Calculated properties

Formula  Space group  Functional  Phonon free energy at 50 K [meV atom⁻¹]  Phonon free energy at 100 K [meV atom⁻¹]  Phonon free energy at 200 K [meV atom⁻¹]  Phonon free energy at 298 K [meV atom⁻¹]  Phonon free energy at 600 K [meV atom⁻¹]  Phonon free energy at 1000 K [meV atom⁻¹]
KCuHfSe$_2$S  #63  DFT-r2SCAN  27  22  -1  -34  -180  -434
CaPO$_3$  #14  DFT-r2SCAN  83  81  73  57  -24  -184
SrCa$_2$Bi$_2$  #164  r²SCAN+rVV10  19  11  -18  -59  -229  -514
Ca$_3$Si$_9$B$_{36}$C  #160  DFT-r2SCAN  114  113  111  104  58  -52
8H perovskite NaBa$_4$Ru$_3$O$_{12}$  -  DFT-r2SCAN  57  54  41  21  -81  -273
KSbSeS  #2  r²SCAN+rVV10  24  18  -7  -44  -200  -467
Sr$_3$P$_{14}$  #14  DFT-r2SCAN  45  41  25  -1  -119  -334
chalcopyrite silver aluminum disulfide  -  DFT-r2SCAN  42  37  19  -9  -134  -359
YNbO4  I41/amd  DFT-r2SCAN  65  63  52  33  -61  -241
ZrSnS3  Pnma  r²SCAN+rVV10  35  31  12  -17  -147  -379
LaNbO$_4$ (lanthanum orthoniobate)  #13  DFT-r2SCAN  64  62  52  35  -55  -230
PtGeS$_3$  #12  r²SCAN+rVV10  44  41  26  1  -114  -326
Mn3Si2Te6  P-31c  r²SCAN+rVV10  26  20  -5  -41  -195  -458
WMoS$_4$  #164  r²SCAN+rVV10  54  52  43  25  -70  -252
Hf$_5$ZnSb$_3$  #193  DFT-r2SCAN  24  19  -4  -39  -189  -448
L12 Pd$_3$Sn  -  DFT-r2SCAN  23  17  -7  -43  -196  -460
SrZr(PO$_4$)$_2$  #2  DFT-r2SCAN  88  86  78  63  -15  -170
GaCrS$_3$  #62  DFT-r2SCAN  45  43  31  9  -98  -299
Mg$_4$B$_6$O$_{12}$S  #217  DFT-r2SCAN  110  110  106  97  43  -77
orthorhombic tin(II) selenide  #62  r²SCAN+rVV10  18  11  -19  -60  -231  -517
Pb$_2$CdI$_6$  #162  r²SCAN+rVV10  10  -2  -42  -94  -298  -628
YRu2P2  I4/mmm  DFT-r2SCAN  43  41  28  5  -105  -309
BaAlH$_5$  #33  DFT-r2SCAN  143  141  134  123  66  -52
ZnCrF$_6$  #148  r²SCAN+U  55  53  42  23  -76  -263